DFT results

| Formula | System | Functional | Remark | d_C-H [Å] | min. C-C bond distance [Å] | Largest bonded C–C distance [Å] | Δz above the uppermost heavy atom of the adsorbate-free surface [Å] |
|---|---|---|---|---|---|---|---|
| adsorbate-free Ge(100) with buckled Ge-Ge dimers in a p(2×2) arrangement | C atom (bonded to H and 2 C; one of 2 alike) of intact adsorbed MgCp2, coverage 0.78 per nm² | r2SCAN+rVV10 | partly dissociated, with a bond stretched by over 18% | 1.08 | 1.37 | 1.46 | 2.2 |